SiH₃ adsorbed on OH-terminated amorphous Al₂O₃ (7.2 OH nm⁻²) (0.90 intact molecules per nm²) was studied in r2SCAN+rVV10 (remark: not checked against measurements; one small patch, and a learned potential made the glass; the surface is metastable, as it has a lower form), where its E_ad (negative values indicate attraction to the surface) equals -0.46 eV.
Within r²SCAN, an O atom (bonded to 2 Ga and 2 Zn; 3.96 Å from the defect) at an O vacancy holding one H (charge -1; as H on metal; the missing O was bonded to 1 In, 1 Ga and 2 Zn; nearest metals Zn at 1.4 Å, Ga at 1.6 Å, Zn at 2.3 Å, In at 2.4 Å and Ga at 3.4 Å) in amorphous In-Ga-Zn oxide (In:Ga:Zn = 1:3:2) (remark: not checked against measurements; a learned potential made the glass; it may ionize in a larger cell; metals trap two of the electrons, and in HSE06 such forms are almost never as stable as charge +1; without the cell's charged background, about 0.2 eV higher per unit of positive charge; with the core hole its sign may differ) is found to have an initial-state O 1s core-level binding energy shift relative to the O average in the defect-free film of -0.01 eV and an initial-state ΔBE(O 1s) vs. the same atom without the defect of 0.08 eV.
An O atom (bonded to 4 In at 2.08 to 2.49 Å) in a-In-Zn-O (cation ratio In:Zn = 1:1) (no defects, quench #1) was studied in r²SCAN (remark: such values missed their lab check; a learned potential made the glass), where its ¹⁷O QCC (C_Q) equals 2.67 MHz and its quadrupolar asymmetry parameter η_Q equals 0.35.
Within r²SCAN, Cl substituting for Ir at the Σ5 (310)[001] symmetric tilt grain boundary in IrAl with the CsCl structure (solute on the most highly compressed Ir site, 0.85 nm² of boundary per solute atom) (remark: not checked against measurements) is found to have a ΔE_seg from a substitutional site in bulk IrAl (negative = attractive) of -0.57 eV.
A Zn atom (bonded to 4 O; 3.61 Å from the defect) at an O vacancy holding one H (charge -1; as H on metal; the missing O was bonded to 1 In, 1 Ga and 1 Zn; nearest metals In at 1.8 Å, Zn at 1.9 Å, Ga at 2.1 Å, In at 2.7 Å and In at 3.5 Å) in InGaZnO₄ in the amorphous phase was studied in r²SCAN (remark: such values missed their lab check; a learned potential made the glass; it may ionize in a larger cell; metals trap two of the electrons, and in HSE06 such forms are almost never as stable as charge +1), where its ⁶⁷Zn quadrupolar coupling constant C_Q equals 20.2 MHz and its quadrupolar asymmetry parameter η_Q equals 0.59.
Within PBEsol + Landauer transport, F_i at the fcc Cu asymmetric Σ75 (3 4̄ 0)/(2 1̄1 10) GB (52.2° misorientation) (MLIP stability rank 21/62 (rank 1 most stable), solute coverage 1.04 atoms/nm²) (remark: the same calculation in r2SCAN missed its lab check on pure metals' clean boundaries; the solute changed the boundary's structure; may depend on the cell's size) is found to have an increase in resistance-area product over the clean boundary of 0.046 fΩ m², a resistance-area product of 0.241 fΩ m², an average reflection probability R of 22.0 % and a Landauer conductance divided by cross-sectional area of 0.9117 ×10¹⁵ S/m².
Co on Sn's site in rutile SnO2 (space group P42/mnm) was studied in HSE06, where its nearest-neighbour distance d_NN of Co (neighbour: O), charge -2 equals 2.08 Å and its off-center distance of the Co dopant, charge state -2 equals 0.00 Å.
Within harmonic transition-state theory on rev-vdW-DF2, the reaction Ru(cymene)(chd)* → Ru(cyclo[C(C(CH3)2)CHCHC(CH3)CHCH])(chd)* + H* on Ru(0001) precovered with 10.1 H per nm² (1.59 nm² cell, chd: 1,3-cyclohexadiene, cymene: p-cymene) (remark: this method missed its lab check on clean surfaces' barriers; the search may have missed a lower arrangement of the layer; may be too fast, as any rise to the separated fragments isn't counted) is found to have a decadic logarithm of the forward rate coefficient in s⁻¹ at 200 °C of 10.5, a decadic logarithm of the forward rate coefficient in s⁻¹ at 300 °C of 10.9 and a decadic logarithm of the forward rate coefficient in s⁻¹ at 400 °C of 11.3.
Within PBEsol, interstitial B at the Σ3 (111)[1-10] symmetric tilt grain boundary in bcc Mo (one B atom per 0.17 nm² of boundary, pulled along its normal at 0 K with the lateral lattice held, 30-site bicrystal 4.5 Å across at its narrowest with boundaries 14 Å apart, strain counted from the clean bicrystal's length, tension positive) is found to have a normal stress at 18% strain of 35.2 GPa.
Within PBEsol on HSE06 geometries, a Ti_Si center in disilicon dinitride oxide (Si₂N₂O) (space group Cmc2₁, #36) (spin-1/2 center with charge -1 and roughly C1 symmetry) is found to have a total spin population on the N atoms of 0.09 electrons, a total spin population on the O atoms of 0.02 electrons, a total spin population on the Si atoms of 0.07 electrons and a total spin population on the Ti atoms of 0.82 electrons.
wurtzite AlN with 33.3% Y on the cation sublattice ((0001) monodomain film, in-plane biaxial strain -2%, a single quasi-random Al₃₂Y₁₆N₄₈ configuration) was studied in r2SCAN+rVV10 (remark: not checked against measurements), where its piezoelectric tensor element e33 equals 1.65 C/m2, its piezoelectric tensor element e31 equals -0.92 C/m2, its piezoelectric tensor element e15 equals -0.65 C/m2 and its e31,eff of a substrate-clamped thin film equals -1.77 C/m2.
gaseous IrCp(C2H4)(CO) (name: carbonyl(cyclopentadienyl)(ethylene)iridium) was studied in ωB97M-V without VV10//ωB97X-D3(BJ) (remark: not checked against measurements), where its mean static electronic polarizability ⟨α⟩ equals 18.7 Å3.
Within r²SCAN, Al on Ge's site next to N on Ge's site in diamond-cubic Ge (space group Fd-3m) (at the measured lattice, charge -2, atom: Ge with 1 N at 1.91 Å and 3 Ge at 2.44 to 2.55 Å, 1.9 Å from the defect) is found to have a ground-state partial charge on germanium from Bader analysis of 0.52 e and a defect-induced change in the Bader charge on germanium of 0.52 e.
Tetrakis(dimethylamido)hafnium adsorbed on a full inhibitor layer of 1,2-ethanedithiol (bound by ethanedithiol → C2H4* + 2 S* + H2; 2.0 per nm²), less one molecule per cell, on bare W(110) (1.48 nm² cell) was studied in transition-state theory on r2SCAN+rVV10 (remark: not checked against measurements; with estimated vibrations), where its E_a(molecular desorption, 250 °C) in the Arrhenius rate law equals 1.50 eV, its log10 of the pre-exponential factor for molecular desorption in s⁻¹ at 250 °C equals 23.7, its log10 of the first-order rate constant for molecular desorption in s⁻¹ at 150 °C equals 5.8, its log10 of the first-order rate constant for molecular desorption in s⁻¹ at 250 °C equals 9.2 and its log10 of the first-order rate constant for molecular desorption in s⁻¹ at 350 °C equals 11.5.
zb-GaN:Ca,Ti with Ca on 16.7% and Ti on 16.7% of cation sites (fully relaxed Ga₃₂Ca₈Ti₈N₄₈ supercell, one special quasi-random structure) was studied in r2SCAN+rVV10 (remark: the same calculation in HSE06 missed its lab check), where its computed electronic band gap (counting any defect levels) equals 1.93 eV.
Within r2SCAN+rVV10, a surface O atom (bonded to 2 Si, and to Al of the adsorbate; 1.5 Å below the adsorbate-free surface's top heavy atom) beside intact adsorbed AlCl3 on CH₃-functionalized a-SiO₂ with 4.1 Si-CH₃ sites per nm² (adsorption density 0.69 nm⁻²) (remark: one small patch, and a learned potential made the glass) is found to have a shortest O–Si bond of 1.66 Å, a maximum bond distance r_max(O–Si) of 1.70 Å and an O(surface)-Al(adsorbate) bond distance of 1.93 Å.
substrate-free 1L 2H-MoTe₂ with one K adatom was studied in r2SCAN+rVV10 (remark: depends on the cell's size; a carrier spreads over the cell; not checked against measurements), where its ΔH_f(q = 0) vs bcc K equals -0.71 eV.
the gas-phase electron–HONO collision process yielding the NO₂⁺ fragment ion, a neutral H atom and 2 free electrons (parent molecule: nitrous acid) was studied in ωB97M-V//ωB97X-D3(BJ), where its thermochemical onset at 0 K equals 13.00 eV.
Within a mean-field microkinetic model on RPBE//rev-vdW-DF2 (worse than guessing on published processes), thermal ALD of CoSi2 on Si-terminated CoSi2(111) from Co(Me-amd)2, then SiCl4, then H2 (doses: 10 Pa for 2 s then 100 Pa for 10 s then 100 Pa for 10 s, with 5 s purges, Me-amd: N,N'-dimethylacetamidinate) (remark: this model missed its lab check; growth from the precursor alone may be false; the precursor already loosens a ligand as it lands; the model has no sink for the precursor's carbon, so any that stays limits growth; self-limited growth, off the film's composition) is found to have a net Co gain per ALD cycle at a substrate temperature of 300 °C of 1.6 atoms/nm², a net Si gain per ALD cycle at a substrate temperature of 300 °C of 0.00 atoms/nm², a net Co gain per ALD cycle at a substrate temperature of 400 °C of 1.6 atoms/nm² and a net Si gain per ALD cycle at a substrate temperature of 400 °C of 0.00 atoms/nm².
Within rev-vdW-DF2//r2SCAN+rVV10, HF on the bare 4H-SiC(112̄0) surface (coverage 0.93 per nm², reacted: split into F (on Si) and H (on C), 1 F-H bond opened) (remark: the same calculation in r2SCAN+rVV10 missed its lab check) is found to have an adsorption energy with surface reaction, referenced to the gas-phase molecule (exothermic negative) of -3.67 eV.
Within r²SCAN, Al–Ti vacancy pair in titanium trialuminide (Al₃Ti) (space group I4/mmm, #139) (Al3Ti-type structure) (remark: not checked against measurements; a lower path may exist; uses lower magnetic states in which it wasn't relaxed) is found to have a migration volume along c of 1.4 Å3, a Vineyard attempt frequency along c of 110 THz and a modulus of the saddle-point imaginary phonon frequency for c-axis migration of 3.0 THz.
single Cs atom on suspended graphene with a hexavacancy (one C6 ring missing) whose 6 rim atoms are each saturated with one H was studied in HSE06+rVV10 on r2SCAN+rVV10 geometries (remark: the same calculation in r2SCAN+rVV10 missed its lab check), where its adsorption energy at the most stable site, relative to the isolated atom (positive = bound) equals 1.54 eV, its energy of the transition state for crossing the sheet, with the free atom as zero equals 1.97 eV, its lowest-energy-site energy with respect to an adatom on the pristine monolayer equals 0.12 eV and its energy at the through-sheet saddle point with respect to an adatom on the defect-free sheet equals 3.62 eV.
carbon (C) (space group Fd3̄m, #227) (uniaxial tension along [111] superimposed on a constant hydrostatic pressure of 8 GPa, other stress components relaxed, stress and strain relative to the hydrostatic state) was studied in r²SCAN, where its relative change in volume ΔV/V_0 under 13.2% tensile strain equals 12.0 %, its relative change in volume ΔV/V_0 under 13.8% tensile strain equals 12.4 %, its relative change in volume ΔV/V_0 under 14.4% tensile strain equals 13.0 % and its relative change in volume ΔV/V_0 under 15% tensile strain equals 13.4 %.
Within transition-state theory on optB88-vdW//r2SCAN+rVV10, the reaction Si-H* + MoO2Cl2 → Si-(MoO2Cl2·H)* on Si(110) slab with one H adsorbed on each Si atom of the top layer (in-plane cell area 1.25 nm², pressure of the gas 10 Pa) (remark: r2SCAN+rVV10 missed its lab check on sticking probabilities; with estimated vibrations) is found to have an Arrhenius activation energy E_a with the adsorbed state as initial state, T = 250 °C of 0.81 eV, a lg(k/s⁻¹) for the reaction starting from the adsorbed state, 250 °C of 4.0, a lg(k_rev/s⁻¹), T = 250 °C of 3.4 and a log10 of the forward turnover frequency in s⁻¹ at 250 °C, neglecting the reverse reaction of -4.8.
The reaction N-H* + HfCp(NMe2)3 → N-Hf(C5H5)(NMe2)2* + HNMe2 (HfCp(NMe2)3 = (cyclopentadienyl)tris(dimethylamido)hafnium) on Si₃N₄ (amorphous, 4.3 F and 4.3 NH per nm² of surface) (A = 1.16 nm² per cell) was studied in optB88-vdW//r2SCAN+rVV10 (remark: not checked against measurements; its edge-sharing tetrahedra may be unusually reactive; one patch of a glass that a learned potential made; other bonds change too; the slab has a lower form), where its reaction energy with the products still adsorbed, referenced to the separated reactants equals -1.63 eV, its ΔE, separated reactants → separated products equals -0.72 eV and its reaction energy for desorption of the gaseous product equals 0.91 eV.
Within ωB97M-V/SMD//B3LYP-D4, the solution-phase reaction H₂O + GeHF(GeH₃)₂ → GeH₄ + GeHF(OH)(GeH₃) (solvent: water) (solutes in molecular (undissociated) form, 1 M in pure water, implicit solvation only) (remark: checked against only a few measurements) is found to have a free-energy change ΔG from reactants to products at 25 °C of -17.0 kJ mol⁻¹ and a ΔE_elec of reaction of -0.2 kJ mol⁻¹.
the gas-phase electron-impact dissociative ionization TiCl₃(OSiH₃) + e⁻ → Cl⁺ + TiCl₂(OSiH₃) + 2e⁻ was studied in ωB97M-V//ωB97X-D3(BJ) (remark: not checked against measurements), where its thermochemical onset at 0 K equals 16.75 eV.
The reaction PH3(g) → PH2* + H* (dissociative adsorption) at the two atoms of one dimer (bare Ge and bare Ge) on clean, fully strained Si₀.₅Ge₀.₅(001)-2×1, lattice-matched in plane to Si (strain −2.0%) (A = 2.36 nm² per surface cell) was studied in transition-state theory on r2SCAN+rVV10 (remark: this method missed its lab check on barriers; one random arrangement of the alloy; the adsorbed state is at another site), where its log10 of the surface reaction rate constant in s⁻¹, starting from the adsorbed state, at 400 °C equals 4.2, its log10 of the surface reaction rate constant in s⁻¹, starting from the adsorbed state, at 600 °C equals 6.1, its log10 of the surface reaction rate constant in s⁻¹, starting from the adsorbed state, at 800 °C equals 7.3 and its log10 of the surface reaction rate constant in s⁻¹, starting from the adsorbed state, at 1000 °C equals 8.2.
A Laᵢ center in LaAl₂ (space group Fd3̄m, #227) was studied in RPBE + transition-state theory with r2SCAN vibrations (remark: the same calculation in r2SCAN missed its lab check on diffusion in compounds; its lowest form is La on Al's site plus Al interstitial; a lower path may exist), where its log10 D_d (D_d in cm²/s, diffusivity of the defect itself, T = 300 °C) equals -17.5.
missing O atom near the interface of amorphous Al₂O₃ with amorphous In₃GaZn₂O₈ (interface 1, depth 5.2 Å into a-Al₂O₃, first shell of 4 Al, Fermi energy at the a-In₃GaZn₂O₈ VBM, molecular O₂ as reference) was studied in HISS (remark: one site in one model; a nearby site is lower; a lower state of another sort isn't counted; a lower structure may be missing; not checked against measurements), where its E_f (q = +2) equals -1.32 eV.
Within RPBE//rev-vdW-DF2, AlCl₂F* dissociation to AlCl₂* + F* on the CoAl(110) surface exposing both Al and Co (remark: this method puts whole depositions too far uphill) is found to have a ΔE_rxn (species adsorbed separately) of 0.60 eV.
Within ωB97M-V//ωB97X-D3(BJ), the gas-phase ion-pair formation e⁻ + In(OiPr)2 → In(OiPr)⁻ + OiPr⁺ (rearranged) + e⁻ (remark: not checked against measurements) is found to have a thermochemical onset at 0 K of 6.61 eV.